Ge₂Sb₂Te₅ in #8, uniaxially strained by +1.2% along [010]
functional: SevenNet-0 (machine-learned potential)
volume: 33.1 Å³ per atom

Ni₂GaBi in #31, uniaxially strained by -0.75% along [001]
functional: DFT (PBE)
volume: 16.3 Å³ per atom

NiPt in #3
functional: DFT (PBE)
volume: 13.5 Å³ per atom

Ga3N2As in P3m1
functional: DFT (PBEsol)
volume: 14.6 Å³ per atom